DFT results

free-standing (110) slab of tetragonal (P42/nmc) ZrO2 with 6 cation layers, indexed on a 3.6 × 3.6 × 5.2 Å cell, in-plane lattice relaxed, with areas as cut, bare; one-shot HSE06 on r²SCAN+rVV10 orbitals and geometries (remark: not checked against measurements; the k-mesh can miss a band edge); mean IE of the two faces: 8.41 eV; average electron affinity (EA) of the top and bottom surfaces: 3.41 eV; calculated electronic band gap (counting any surface states): 5.01 eV
amorphous InGaZnO4 (cooled at 270 K/ps), In atom (with a share of the trapped electrons; neighbours O at 2.10, 2.11, 2.17 and 2.18 Å; nearest metal In at 2.86 Å; 2.38 Å from the defect) at an O vacancy holding one H (charge -1; as H on metal; the missing O was bonded to 2 In and 1 Ga; nearest metals In at 1.8 Å, Ga at 2.1 Å, In at 2.4 Å, In at 3.5 Å and Ga at 3.5 Å); HSE06 ΔSCF on r²SCAN geometries (remark: not checked against measurements; a learned potential made the glass; it may ionize in a larger cell; metals trap two of the electrons, and in HSE06 such forms are almost never as stable as charge +1; without the cell's charged background, about 0.2 eV higher per unit of positive charge); In 3d core-level shift (CLS) from the mean In binding energy in the pristine film: -0.68 eV
monoclinic HfO2 (space group P21/c), Co on Hf's site, charge -2, spin 3/2, about C1 symmetry, nucleus: Co with 6 O at 2.06 to 2.29 Å, part of the defect and with the most spin; DD-PBE0 on HSE06 geometries (remark: not checked against measurements); ⁵⁹Co nuclear quadrupole coupling constant: 65.0 MHz
[Hf(C6H4O2)(OH)2(H2O)2]⁰(aq), octahedral, singlet, ligand bound by 2 phenolic O; ligand, in any protonation state: catecholate; B3LYP-D4/C-PCM with 12 explicit outer waters; mean bond length from Hf to the ligand's phenolic O: 2.111 Å; ⟨r(Hf–OOH)⟩: 2.038 Å; mean Hf–O(aqua) distance: 2.234 Å; nHB donated to outer-shell waters: 4; number of hydrogen bonds donated to the solute by outer-shell water molecules: 6
clean NiSi(010) surface (indexed in Pnma with b as the shortest axis), Hf atom (bonded to 4 Cl, and to 2 Ni and Si of the surface) of intact adsorbed HfCl4, coverage 0.89 per nm²; r²SCAN ΔSCF on r²SCAN+rVV10 geometries (remark: not checked against measurements; the thin slab distorts; the surface is metastable, as it has a lower form; less sure for a transition metal in a compound); Hf 4f7/2 binding energy shift relative to Hf bonded to 4 Cl in gas-phase HfCl4, with the work function of the adsorbate-free surface added: -3.25 eV; hafnium 4f7/2 chemical shift (initial-state part, relative to hafnium bonded to 4 Cl in HfCl4 vapour, after adding the work function of the surface without adsorbates): -0.37 eV; core-hole relaxation component of the hafnium 4f7/2 binding energy shift relative to Hf bonded to 4 Cl in an isolated HfCl4 molecule, vacuum-aligned by adding the work function of the adsorbate-free slab: -2.88 eV
Cr + Pt system (two neutral atoms in free space), lowest electronic state found, relative to the separate atoms; scalar-relativistic ωB97M-V (remark: not checked against measurements); two-body interaction energy at 0.3 Å separation: 10339.7 eV; two-body interaction energy at 0.35 Å separation: 6881.2 eV; two-body interaction energy at 0.4 Å separation: 4679.4 eV; two-body interaction energy at 0.45 Å separation: 3278.3 eV; two-body interaction energy at 0.5 Å separation: 2363.2 eV; two-body interaction energy at 0.6 Å separation: 1293.8 eV
Σ43 (335)[1-10] symmetric tilt grain boundary in rock-salt MgO; PBEsol (remark: not checked against measurements); grain boundary formation energy: 2.348 J/m2
pair of bare Ru(0001) and, as its reference, amorphous HfO2 with 6.7 OH/nm², initial uptake of tetrakis(dimethylamido)hafnium after the inhibitor 1,2,4-triazole (100 Pa; a full layer wherever it stays), precursor at 10 Pa; transition-state theory on r²SCAN+rVV10 (no better than guessing on published processes) (remark: this method missed its lab check on sticking probabilities; first steps on ideal surfaces, not a film's selectivity; one patch of a glass that a learned potential made; the limits are for a further step that takes 1 s or no time; this approach missed its lab check on selectivity; uptake on Ru(0001) may be too high); lower bound on the base-10 logarithm of the uptake rate on Ru(0001) relative to HfO2 at 150 °C: -2.0; upper limit of log10 of the uptake rate on Ru(0001) over that on HfO2 at 150 °C: 0.2
CpH adsorbed on Si-terminated ZrSi2(021) (axes c < a < b); detailed balance with unit sticking on rev-vdW-DF2 (remark: this method missed its lab check on binding energies); common logarithm of the desorption rate coefficient k_des in s⁻¹ at 200 °C: 2.8; common logarithm of the desorption rate coefficient k_des in s⁻¹ at 300 °C: 5.4; common logarithm of the desorption rate coefficient k_des in s⁻¹ at 400 °C: 7.3
clean W(110) surface, HfCl4 adsorbed on a full inhibitor layer of 1,2,4-triazole (bound by triazole → C2H3N3*; 2.7 per nm²), less one molecule per cell,, 1.48 nm² cell; transition-state theory on rev-vdW-DF2//r²SCAN+rVV10 (remark: not checked against measurements; with estimated vibrations); molecular desorption activation energy from the local Arrhenius slope at 250 °C: 2.98 eV; log10 of the molecular desorption rate constant in s⁻¹ at 150 °C: -17.1; log10 of the molecular desorption rate constant in s⁻¹ at 250 °C: -10.4; log10 of the molecular desorption rate constant in s⁻¹ at 350 °C: -5.8
lutetium-doped wurtzite AlN (33.3% of cation sites), (0001) film at 0% biaxial strain, one quasi-random Al32Lu16N48 cell, single domain; r²SCAN+rVV10; clamped-ion contribution to the piezoelectric constant e33: -0.49 C/m2; internal-strain contribution to the piezoelectric constant e33: 2.65 C/m2; clamped-ion elastic stiffness constant c33: 369 GPa
Y2Rh3Sn5 (space group Cmc2_1, No. 36), r2SCAN structure, axes a < c < b; r²SCAN + SOC + Boltzmann transport with a constant mean free path (remark: the same calculation in r2SCAN missed its lab check; so anisotropic that a polycrystal's value can lie far from the mean); low-field ordinary Hall constant at 295 K for a field applied along the a direction (positive if hole-like): 9.90 ×10⁻¹⁰ m³/C; low-field Hall coefficient R0 for H ∥ b at T = 295 K: 4.20 ×10⁻¹⁰ m³/C; normal Hall coefficient at 295 K in a weak magnetic field parallel to c (negative for n-type conduction): 4.09 ×10⁻¹⁰ m³/C; directional mean of the ordinary Hall coefficient for ωcτ ≪ 1 at 295 K (RH < 0 for electrons): 6.07 ×10⁻¹⁰ m³/C